Calculated properties

| crystal | case | functional | remark | result |
|---|---|---|---|---|
| C49-TiSi₂(021) slab (bulk axes a < c < b) with a layer of Br adatoms on its Si-terminated surface | 1.36 nm² cell | rev-vdW-DF2 | not checked against measurements; the surface itself rearranges; may be far too high, as forms that rebuild the surface were set aside | ΔE_f per adsorbate at 10.3 nm^-2 vs. Br₂(g), mean -1.49 eV |
| adlayer of NbCp on Si-terminated NbSi2(10-12) | 2.05 nm² cell | RPBE//rev-vdW-DF2 | not checked against measurements; the surface itself rearranges | adlayer formation energy per adsorbate at 2.0/nm², with bulk Nb, gaseous CH₄ and gaseous H₂ as reference states 4.78 eV; adlayer formation energy per adsorbate at 2.4/nm², with bulk Nb, gaseous CH₄ and gaseous H₂ as reference states 4.90 eV; adlayer formation energy per adsorbate at 2.9/nm², with bulk Nb, gaseous CH₄ and gaseous H₂ as reference states 5.19 eV; adlayer formation energy per adsorbate at 3.4/nm², with bulk Nb, gaseous CH₄ and gaseous H₂ as reference states 5.46 eV; adlayer formation energy per adsorbate at 4.9/nm², with bulk Nb, gaseous CH₄ and gaseous H₂ as reference states 6.57 eV |
| BH/W(110) | 1.14 nm² cell | rev-vdW-DF2 | - | ΔE_f per adsorbate at 20.2 nm^-2 vs. BH₃(g) and H₂(g), mean -1.69 eV; ΔE_f per adsorbate at 23.7 nm^-2 vs. BH₃(g) and H₂(g), mean -1.48 eV |
| adsorbate layer of NH₂ on CoSi₂(111) with Si termination | 1.12 nm² cell | r2SCAN+rVV10//rev-vdW-DF2 | not checked against measurements; the surface itself rearranges; may be far too high, as forms that rebuild the surface were set aside | ΔE_f per adsorbate at 17.0 nm^-2 vs. NH₃(g) and H₂(g), mean 0.04 eV |
| adlayer of RuCp on Al-terminated RuAl(100) | 1.61 nm² cell | rev-vdW-DF2 | not checked against measurements; a forced packing, past saturation; the program warned about an electronic state | adlayer formation energy per adsorbate at 5.6/nm², with bulk Ru, gaseous CH₄ and gaseous H₂ as reference states 6.69 eV |
| an adlayer of OH on Al-terminated γ-TiAl(110) | 1.37 nm² cell | rev-vdW-DF2 | not checked against measurements | ΔE_f per adsorbate at 0.7 nm^-2 vs. H₂O(g) and H₂(g), mean -1.27 eV; ΔE_f per adsorbate at 2.2 nm^-2 vs. H₂O(g) and H₂(g), mean -1.45 eV; ΔE_f per adsorbate at 8.8 nm^-2 vs. H₂O(g) and H₂(g), mean -1.48 eV; ΔE_f per adsorbate at 11.0 nm^-2 vs. H₂O(g) and H₂(g), mean -1.48 eV; ΔE_f per adsorbate at 13.1 nm^-2 vs. H₂O(g) and H₂(g), mean -1.46 eV |
| adlayer of Cp on Ir(111) | 1.03 nm² cell | r2SCAN+rVV10//rev-vdW-DF2 | not checked against measurements | ΔE_f per adsorbate at 1.0 nm^-2 vs. CH₄(g) and H₂(g), mean 4.07 eV; ΔE_f per adsorbate at 1.9 nm^-2 vs. CH₄(g) and H₂(g), mean 4.25 eV; ΔE_f per adsorbate at 2.9 nm^-2 vs. CH₄(g) and H₂(g), mean 4.45 eV; ΔE_f per adsorbate at 3.9 nm^-2 vs. CH₄(g) and H₂(g), mean 4.81 eV |
| an adlayer of CHC on Si-terminated tetragonal MoSi2(112) | 1.24 nm² cell | r2SCAN+rVV10//rev-vdW-DF2 | not checked against measurements; the surface itself rearranges | ΔE_f per adsorbate at 9.7 nm^-2 vs. CH₄(g) and H₂(g), mean 3.60 eV; ΔE_f per adsorbate at 12.1 nm^-2 vs. CH₄(g) and H₂(g), mean 3.96 eV |
| NH₂ overlayer on the Si-terminated (011) face of PtSi (b < a < c axis setting) | 1.58 nm² cell | rev-vdW-DF2 | not checked against measurements; the surface itself rearranges | ΔE_f per adsorbate at 10.1 nm^-2 vs. NH₃(g) and H₂(g), mean -0.64 eV |
| NH overlayer on the Si-terminated (011) face of IrSi (b < a < c axis setting) | 1.57 nm² cell | r2SCAN+rVV10//rev-vdW-DF2 | not checked against measurements | ΔE_f per adsorbate at 0.6 nm^-2 vs. NH₃(g) and H₂(g), mean 0.40 eV |
| CHC-covered Ru/Si-terminated RuSi(110) in the CsCl structure | 0.97 nm² cell | rev-vdW-DF2 | not checked against measurements; the surface itself rearranges | ΔE_f per adsorbate at 11.3 nm^-2 vs. CH₄(g) and H₂(g), mean 4.25 eV |
| NH adsorbed on Al/Rh-terminated RhAl(110) | 1.01 nm² cell | optB88-vdW//rev-vdW-DF2 | not checked against measurements; the surface itself rearranges | ΔE_f per adsorbate at 8.9 nm^-2 vs. NH₃(g) and H₂(g), mean -0.17 eV; ΔE_f per adsorbate at 9.9 nm^-2 vs. NH₃(g) and H₂(g), mean -0.10 eV; ΔE_f per adsorbate at 11.9 nm^-2 vs. NH₃(g) and H₂(g), mean 0.10 eV; ΔE_f per adsorbate at 12.9 nm^-2 vs. NH₃(g) and H₂(g), mean 0.23 eV |